DFT results

- Ir(111)-(2×2)-O (θ = 1/4, fcc sites), surface Ir atom (bonded to 9 Ir, and to O of the adsorbate; 1.2 Å below the adsorbate-free surface's top heavy atom; one of 2 alike) beside intact adsorbed hexafluoroacetylacetone (enol), adsorbed at a surface density of 0.98 × 10¹⁴ per cm²: r2SCAN on r2SCAN+rVV10 geometries (remark: a bond of the surface opens) ground-state Bader charge of Ir 0.17 e, Bader charge on Ir in the core-hole state, including the charge of the hole 0.00 e, initial-state ΔBE(Ir 4f7/2) range across like atoms (max − min) 0.26 eV